Simulation summary

YCuF6 [#148] / DFT-PBEsol / max. atomic spin moment m_s: 1.158 Bohr magnetons
Sr5Al6 [#187], V(Sr)× center (16-fold site), 33-atom cell / DFT-PBEsol / density of states within about 0.4 eV of the Fermi energy: 0.660 states/eV per atom
Ba2SO5 [#5] / DFT-PBEsol / hole effective mass (harmonic mean over directions): 1.892 mₑ / highest Γ-point phonon frequency of the simulation cell: 888.6 cm^-1
TiMo3S7Te [#156], Mo(S)× center (site 6 of 7), 36-atom cell / r2SCAN+rVV10 / density of states within about 0.4 eV of the Fermi energy: 0.284 states/eV per atom / spin polarisation near the Fermi level: 45.41 % / net magnetic moment of the simulation cell (spin only): 3.995 Bohr magnetons / max. atomic spin moment m_s: 1.935 Bohr magnetons
BaPd6Si4 [#187], As(Si) center (8-fold site), 1 in 12 / DFT-HSE06 / substitutional energy: 0.28 eV
Co2Ru4Ni6Cu3 [#12] / PET-OMat-S (machine-learned potential) / B_0: 203 GPa
Au4Sn3 [I-43d], Sb substituting for Sn, 1 in 12 / rev-vdW-DF2 (remark: doubtful: it includes the strain energy of another functional's geometry) / substitutional energy: 0.32 eV
Sr3CoC3P2N [#6] / DFT-HSE06 / calculated density: 3.432 g/cm^3 / mean nearest-neighbor separation: 1.902 Å / cell parameter a: 9.038 Å / unit cell dimension b: 5.719 Å / unit-cell edge length c: 9.124 Å / ∠(a, c) of the conventional cell: 117.1 deg
TaMo2Se6 [#8], freestanding sheet, 2 layers / r2SCAN+rVV10 / density of states within about 0.2 eV of the Fermi energy: 0.403 states/eV per atom
PtNi2, (001) surface slab, about 11 Å thick, with Co for the outermost Ni / DFT-HSE06 (remark: doubtful: the cells may be in different spin or electronic states, so their differences needn't come from the stated change) / magnetic moment per atom: 0.96 μB/atom
MgZn3S2Te2 [#6], Mg(Zn)× center (site 1 of 3), 32-atom cell, from the pure elements / PET-MAD-S 1.6 (machine-learned potential) / defect formation energy: -0.95 eV
TiMo3S4Se4 [#156], Br(S) center (site 1 of 4), 1 in 16 / r2SCAN+D3(BJ) / cell parameter a: 3.280 Å / unit-cell edge length c: 25.29 Å / average distance from the dopant site to its 3 nearest neighbors: 2.630 Å / change in average atomic volume: 0.838 %
CmPd3 [Pm-3m], neutral Pd-on-Cm antisite, 32-atom cell / DFT-r2SCAN / spin polarisation near the Fermi level: 0.31 % / net magnetic moment of the simulation cell (spin only): 7.433 Bohr magnetons / max. atomic spin moment m_s: 6.763 Bohr magnetons
TaIr8Al27 [#12], middle pair / DFT-HSE06 / density of states within about 0.4 eV of the Fermi energy: 0.147 states/eV per atom
Pb2ZnSnSe2Te2 [#2] / SOGGA / theoretical band gap E_g: 0.00 eV
Cs2CdPbO4 [P2/m] / DFT-PBEsol / cell volume per atom: 17.6 A^3/atom